Simulation summary

Within r2SCAN + one-dimensional multiphonon theory with HSE06 coupling, interstitial Ag in monoclinic HfO2 [P21/c] (net spin 0 μB at charge +1 and 1 μB at charge 0) (remark: one charge is never the lowest (negative U); from an extrapolated curve; near or past the s-wave limit, so it only shows fast capture; such values missed their lab check badly, and real capture can be far faster) is found to have a direct multiphonon electron capture cross-section at room temperature, charge state +1 of 1.6e-13 cm².